Simulation summary

Task: estimate the r²SCAN+rVV10 result for an orthorhombic (Pca2_1) ZrO₂(001) ferroelectric capacitor with Ti-terminated TiN(111) electrodes at zero bias (8 cation planes thick, rock-salt TiN strained to fit the film, abrupt single-domain model, polarization counted from cubic fluorite, polarized from bottom to top, with one O moved from the film's outermost layer into the electrode at the top interface, one per 80 Å², neutral cell, planes counted from the interface that the polarization points away from) (remark: not checked against measurements; an electrode reconstructed; the defect may be spread over several sites).
Answer: defect-induced band shift relative to the Fermi level in cation plane 7 0.29 eV and defect-induced band shift relative to the Fermi level in cation plane 8 0.19 eV